Calculated properties

Formula  System  Functional  Remark  (-1/-2) charge transition level above the VBM of 4H-SiC [eV]
a C dangling bond (backed by three Si) with B in place of the C near the interface of SiO2 on the polar faces of 4H-SiC  1.0 Å into the 4H-SiC from interface 2, the C face, (000-1), of 4H-SiC against SiO2  HISS  one site in one model; one charge is only metastable; the same calculation in HSE06 missed its lab check  4.30